Simulation summary

The (100) face of MgGaAs (C2) (14.8-Å-thick slab) was studied in HSE06, where its ionization energy equals 4.64 eV.
The (100) face of Cs3AgF4 (Immm) (10.1-Å-thick slab) was studied in r2SCAN, where its ionization energy equals 3.11 eV.
Within LDA, the (001) face of ZrP2O7 (zirconium pyrophosphate) (Pnnm) (8.2-Å-thick slab) is found to have an ionization energy of 7.45 eV.
The (100) surface of GdVO4 (I41/amd) (7.2 Å film) was studied in HSE12s, where its ionization energy equals 8.62 eV.
The (100) face of Ag5F4Br (I4/m) (3.9-Å-thick slab) was studied in HSEsol, where its ionization energy equals 6.23 eV.
The (010) face of Pb4SnSSe4 (C2/m) (8.5-Å-thick slab) was studied in r2SCAN, where its ionization energy equals 4.55 eV.
The (110) face of wolframite-type scandium tantalate (3.7-Å-thick slab) was studied in r2SCAN, where its ionization energy equals 7.19 eV.
The (010) face of Hg2ZnS3 (Cmc21) (7.0-Å-thick slab) was studied in rMS-RPBEl, where its ionization energy equals 5.56 eV.
Within WC, the (001) face of L-Mg2NF (10.0-Å-thick slab) is found to have an ionization energy of 4.11 eV.
Within BEEF-vdW, the (11-20) face of SrMnTeO6 (P312) (5.1-Å-thick slab) is found to have an ionization energy of 6.24 eV.
Within r2SCAN, the (010) surface of Al2GaPAs2 (Imm2) (5.9 Å film) is found to have an ionization energy of 5.62 eV.
Within sX-LDA, the (001) face of TlO4Br (Pnma) (7.6-Å-thick slab) is found to have an ionization energy of 8.56 eV.
The (010) surface of Na4TlI5 (Immm) (6.6 Å film) was studied in PBEsol+D3, where its ionization energy equals 5.73 eV.
The (100) face of In4GaAs4Sb (Imm2) (8.6-Å-thick slab) was studied in GAM, where its ionization energy equals 4.58 eV.
Within rev-vdW-DF2, the (11-20) surface of YScAl2N4 (R3m) (6.2 Å film) is found to have an ionization energy of 4.09 eV.
The (11-20) face of SrPuO4 (R-3m) (5.8-Å-thick slab) was studied in HSE06 (remark: doubtful), where its ionization energy equals 4.70 eV.